DFT-r2SCAN run on Ag2Mg2F7 in Fd-3m finished: energy of formation = -2.7 eV/atom
HSE06+SOC run on CdAlSbS in R3m finished: undoped Seebeck coefficient (a, 600 K) = 49 μV/K, undoped Seebeck coefficient (a, 900 K) = 14 μV/K, undoped Seebeck coefficient (c, 600 K) = -774 μV/K, undoped Seebeck coefficient (c, 900 K) = -568 μV/K